molybdic oxide-II (P2<sub>1</sub>/m), Bi substitutional on Mo, 25% Bi
functional: HSE06 hybrid DFT
remark: doubtful: differences from other cells or methods may come from unequal k-meshes, smearings or other settings
largest spin moment on one atom: 0.911 μB

rhombohedral CdNiC<sub>2</sub>O<sub>6</sub> (R-3)
functional: DFT (PBEsol)
largest spin moment on one atom: 1.595 μB

monoclinic FeCr<sub>2</sub>Se<sub>4</sub> (0 1 0) (C2/m), 7.2 Å film
functional: HSE06 hybrid DFT
largest spin moment on one atom: 3.536 μB

monoclinic Sr<sub>2</sub>HfPtO<sub>6</sub> (C2/m), neutral vacant Sr site, 30-atom cell
functional: DD-RSH-CAM
largest spin moment on one atom: 0.275 μB

monoclinic Mg<sub>4</sub>NiO<sub>5</sub> (1 0 0) (C2/m), 12.8 Å film
functional: r2SCAN+rVV10
largest spin moment on one atom: 1.665 μB

orthorhombic TiMo<sub>2</sub>NbS<sub>8</sub> (Imm2), neutral vacant Mo site, 24-atom cell
functional: rVV10
largest spin moment on one atom: 0.379 μB

MnSeO4 (Cmcm)
functional: PBEsol0
largest spin moment on one atom: 4.589 μB
measured: ordered moment = 4.76 μB (α, NiSO4 type, for Mn, 5 K, neutron diffraction)

orthorhombic Li<sub>5</sub>CrCl<sub>8</sub> (Cmmm)
functional: optB88-vdW+U
largest spin moment on one atom: 3.088 μB

monoclinic Hf<sub>3</sub>V<sub>2</sub>S<sub>10</sub> (C2/m), freestanding sheet, 2 layers
functional: HSE06+D3(BJ)
largest spin moment on one atom: 1.108 μB

rhombohedral PdNiF<sub>6</sub> (11-20) (R-3), 7.4 Å film
functional: r2SCAN meta-GGA
largest spin moment on one atom: 1.702 μB

zircon-type holmium vanadate (1 0 0), 3.6 Å film
functional: PBEsol+U+SOC
largest spin moment on one atom: 3.821 μB
largest orbital moment on one atom, in size: 3.380 μB

AuCoF6 (P-1)
functional: PBEsol+SOC
largest spin moment on one atom: 2.952 μB
largest orbital moment on one atom, in size: 0.095 μB